Task: estimate the RPBE result for Ni diffusion along the Σ3(111)[1-10] symmetric tilt GB in fcc Al (remark: the same calculation in r2SCAN missed its lab check).
Answer: energy of the substitutional Ni above the most stable state of Ni there 0.00 eV, energy of the pair of substitutional Ni and a vacancy on Al sites above the most stable state of Ni there 0.55 eV and energy of the Ni interstitial or interstitialcy above the most stable state of Ni there 0.80 eV

Q: What does transition-state theory on ωB97M-V//r2SCAN+rVV10 give for (dimethylamino)trimethylsilane adsorbed on dried amorphous SiO<sub>2</sub> surface exposing strained Si sites (free OH density 1.4 nm⁻²) (1.45 nm² cell) (remark: not checked against measurements; one patch of a glass that a learned potential made; the slab has a lower form)?
A: The Arrhenius activation energy of molecular desorption (250 °C) is 1.77 eV, the log10 of the rate constant of molecular desorption in s⁻¹ (150 °C) is -1.3, the log10 of the rate constant of molecular desorption in s⁻¹ (250 °C) is 2.8, the log10 of the rate constant of molecular desorption in s⁻¹ (350 °C) is 5.5 and the log10 of the rate constant of molecular desorption in s⁻¹ (450 °C) is 7.5.